Calculated properties

LuRu4B4 (space group I4_1/acd) / r2SCAN / energy of formation -0.5 eV/atom
Na3ScPu2Se6 (space group C2/m) / r2SCAN+rVV10 / magnetisation 0.39 T
HfZrCo2Sb2 (space group Pm) / r2SCAN / energy above hull 0.0 meV/atom / cohesive energy 5.16 eV/atom / density 9.48 g/cm³ / formation energy with spin-orbit coupling -0.727 eV/atom
Ga2UBr8 (space group C2/m) / r2SCAN+rVV10 / mean electron mass 9.60 m_e